Computed values

With SevenNet-l3i5 (machine-learned potential), we obtain for As3 Ga1 In2 [#44] (under biaxial strain of +1% in the (001) plane) (remark: without LO-TO splitting) a highest Γ-point phonon frequency of 219 cm^-1.